DFT results

1. AgMnSe2(11-20) slab (R3m), 7.3 Å thick: r2SCAN (remark: not the ground state) electronic density of states near the Fermi level (within about 0.2 eV) 0.311 states/eV per atom, spin polarization near the Fermi level 100 %, highest spin magnetic moment among all atomic sites 4.081 μ_B
2. LaMg2Pt2(100) slab (I4/mmm), 10.2 Å thick: PBEsol (remark: doubtful) electronic density of states near the Fermi level (within about 0.2 eV) 0.380 states/eV per atom
3. CoGeTi, film with its surfaces parallel to the (10-10) planes, approximately 10 Å thick, indexed in the ordered unit cell, with Ni on the outermost Co sites: PBEsol electronic density of states near the Fermi level (within about 0.2 eV) 1.031 states/eV per atom
4. AlCuPtZr(110) slab (F-43m), 8.9 Å thick: PBEsol electronic density of states near the Fermi level (within about 0.2 eV) 0.530 states/eV per atom
5. Cu5Ni6Ta(001) slab (P2/m), 18.4 Å thick: HSE06 electronic density of states near the Fermi level (within about 0.2 eV) 0.309 states/eV per atom
6. Al2Co3W(101) slab (P4/mmm), 10.5 Å thick: PBEsol electronic density of states near the Fermi level (within about 0.2 eV) 0.645 states/eV per atom, spin polarization near the Fermi level 3.45 %, highest spin magnetic moment among all atomic sites 0.810 μ_B
7. B4OsPu(010) slab (Cmmm), 14.1 Å thick: LDA (remark: not the ground state) electronic density of states near the Fermi level (within about 0.2 eV) 1.103 states/eV per atom, spin polarization near the Fermi level 75.65 %, highest spin magnetic moment among all atomic sites 4.223 μ_B
8. CoFe4NiPt2(110) slab (P4mm), 5.7 Å thick: HSE06 electronic density of states near the Fermi level (within about 0.2 eV) 0.339 states/eV per atom, highest spin magnetic moment among all atomic sites 3.554 μ_B
9. Ti5AlPb2 (I4/mcm), (101) surface, 11.6 Å film: HISS electronic density of states near the Fermi level (within about 0.2 eV) 0.573 states/eV per atom
10. Ag5La4Sr, film with its surfaces parallel to the (110) planes, thickness ~8 Å, Au replacing the outermost Ag atoms: PBEsol electronic density of states near the Fermi level (within about 0.2 eV) 0.989 states/eV per atom
11. CaGa3Rh(100) slab (I4mm), 10.5 Å thick: r2SCAN+rVV10 electronic density of states near the Fermi level (within about 0.2 eV) 0.478 states/eV per atom
12. B2CRh2Y(100) slab (I4/mmm), 7.5 Å thick: HSEsol electronic density of states near the Fermi level (within about 0.2 eV) 0.215 states/eV per atom
13. Ag2Cu7 (I4/mmm), (001) surface, 15.2 Å film: LDA electronic density of states near the Fermi level (within about 0.2 eV) 0.310 states/eV per atom
14. CuGe2LaNi(100) slab (P4/nmm), 4.2 Å thick: LDA electronic density of states near the Fermi level (within about 0.2 eV) 0.517 states/eV per atom
15. AsFe2Ni(100) slab (I4/mmm), 7.0 Å thick: HSE06 (remark: doubtful: the cells may be in different spin or electronic states, so their differences needn't come from the stated change) electronic density of states near the Fermi level (within about 0.2 eV) 0.168 states/eV per atom, spin polarization near the Fermi level -3.90 %
16. AuSn (P4/mmm): PBEsol+D3(BJ) electronic density of states near the Fermi level (within about 0.2 eV) 0.440 states/eV per atom, mean magnitude of the group velocity on the Fermi surface 11.78 10⁵ m/s
17. PdRu5Zr6(001) slab (Immm), 6.9 Å thick: PBEsol electronic density of states near the Fermi level (within about 0.2 eV) 0.773 states/eV per atom
18. CaPtSn (P-62m), (10-10) surface, 12.7 Å film: HSE06 electronic density of states near the Fermi level (within about 0.2 eV) 0.379 states/eV per atom
19. CaGe6Ni4(001) slab (I-42m), 4.4 Å thick: MVS (remark: doubtful) electronic density of states near the Fermi level (within about 0.2 eV) 0.487 states/eV per atom
20. Cu3Al (P3m1): r2SCAN+D4 electronic density of states near the Fermi level (within about 0.2 eV) 0.302 states/eV per atom
21. Ga3Rh(100) slab (P4_2/mnm), 6.5 Å thick: r2SCAN electronic density of states near the Fermi level (within about 0.2 eV) 0.462 states/eV per atom
22. MoPd3Pt3(0001) slab (P6_3/m), 4.5 Å thick: r2SCAN+rVV10 electronic density of states near the Fermi level (within about 0.2 eV) 1.116 states/eV per atom
23. Sc2Te, film with its surfaces parallel to the (100) planes, thickness ~8 Å, Al replacing the outermost Sc atoms: vdW-DF3-opt1 electronic density of states near the Fermi level (within about 0.2 eV) 1.138 states/eV per atom
24. FeHf2In (P4/mmm): PBEsol electronic density of states near the Fermi level (within about 0.2 eV) 0.971 states/eV per atom